Calculated properties

Crystal, Case, Functional, Remark, "Ea for desorption of the gaseous product (Arrhenius, 250 °C) [eV]", log10 of the rate coefficient for desorption of the gaseous product in s⁻¹ at 250 °C
amorphous HfO2 with 6.7 OH per nm², "reaction O-H* + Si(nPr)Cl3 → O-Si(nPr)Cl2* + HCl (Si(nPr)Cl3 = trichloro(propyl)silane), 1.19 nm² cell, gas at 10 Pa", transition-state theory on optB88-vdW//r2SCAN+rVV10, not checked against measurements; one patch of a glass that a learned potential made; other bonds change too, 0.24, 12.6